At the DFT-HSE06 level, the (10-10) surface of La4AgZn2Al in R-3m (7.6 Å film) shows a workfunction of 2.93 eV.

At the DFT-PBEsol level, the (110) surface plane of Ta4Nb5Rh in #123 (9.2 Å film) shows a workfunction of 4.64 eV.